Simulation summary

According to r2SCAN, Cd substituting for Ta in L12 TaRh3 [Pm-3m] (1 in 8) (remark: doubtful) has a substitution energy E_sub of 2.51 eV. According to PBEsol, CaInGe [P63/mmc, no. 194] has a ΔH_f of -0.46 eV per atom.